We ran r²SCAN on the bcc Mo Σ11 (332)[1-10] symmetric tilt grain boundary containing W (X_Mo substitutional at the GB, distance to GB plane 0.7 Å, one X atom per 0.93 nm²) (remark: this method missed its lab check) and found that its segregation energy from substitutional solution in bulk molybdenum (negative when the solute is bound) is 0.14 eV.